{"compound": "elementary reaction AlH2(Cp)* → AlH(Cp)* + H* at the Al/Co-terminated (110) face of CoAl", "method": "optB88-vdW//rev-vdW-DF2", "remark": "the same calculation in rev-vdW-DF2 missed its lab check; an adsorbate's ring lies on the surface, and has nearly left its metal", "forward activation barrier from the adsorbed reactant [eV]": 0.05}